{"formula": "delafossite AgTaN₂", "sg": "#166", "xc": "HSE06+D3", "magnetic moment [μB per atom]": 0.00}
{"formula": "AgMoO2(AsO4)", "sg": "Pnma", "xc": "r2SCAN with independent particles and HSE06's gap", "electronic permittivity by independent particles": 4.49, "Abbe number": 15.4, "spread of the onset of absorption between polarisations [eV]": 0.13, "limiting solar efficiency of a film 500 nm thick [%]": 1.7, "absorption coefficient at 589 nm [per μm]": 0.00}
{"formula": "monoclinic Sr₂HgS₃", "sg": "#12", "case": "temperature: 300", "xc": "Boltzmann equation in PET-MAD (on a structure that the potential relaxed and DFT didn't)", "mean lattice thermal conductivity at 300 K by the Boltzmann equation in a learned potential [W/(m K)]": 3.50, "lattice thermal conductivity in its best direction at 300 K by the Boltzmann equation in a learned potential [W/(m K)]": 4.70, "lattice thermal conductivity in its worst direction at 300 K by the Boltzmann equation in a learned potential [W/(m K)]": 2.20, "ratio of the best direction's lattice thermal conductivity to the worst's at 300 K by the Boltzmann equation in a learned potential": 2.13, "mean lattice thermal conductivity with one isotope of each element at 300 K by the Boltzmann equation in a learned potential [W/(m K)]": 3.50, "mean width of the phonons, as a share of their frequency, at 300 K by the Boltzmann equation in a learned potential [%]": 2.0}
{"formula": "tetragonal MgIn₂F₄", "sg": "#139", "xc": "r2SCAN+rVV10", "calculated least direct gap [eV]": 2.75}